{"compound": "gaseous BEtCl", "system": "name: chloro(ethyl)boron", "method": "binary-encounter-Bethe (BEB) theory on Hartree-Fock orbitals with an ωB97M-V threshold", "remark": "not checked against measurements", "total electron-impact ionization cross section at 8 eV [Å²]": 0.0334, "total electron-impact ionization cross section at 10 eV [Å²]": 0.306, "total electron-impact ionization cross section at 12 eV [Å²]": 0.551, "total electron-impact ionization cross section at 15 eV [Å²]": 1.38, "total electron-impact ionization cross section at 20 eV [Å²]": 3.76, "total electron-impact ionization cross section at 30 eV [Å²]": 7.20}
{"compound": "gaseous V(NH2)", "system": "name: amidovanadium", "method": "binary-encounter-Bethe (BEB) theory on Hartree-Fock orbitals with an ωB97M-V threshold", "remark": "not checked against measurements; Hartree-Fock's electronic state may differ from DFT's", "total electron-impact ionization cross section at 8 eV [Å²]": 0.470, "total electron-impact ionization cross section at 10 eV [Å²]": 1.05, "total electron-impact ionization cross section at 12 eV [Å²]": 1.75, "total electron-impact ionization cross section at 15 eV [Å²]": 2.76, "total electron-impact ionization cross section at 20 eV [Å²]": 4.19, "total electron-impact ionization cross section at 30 eV [Å²]": 5.84}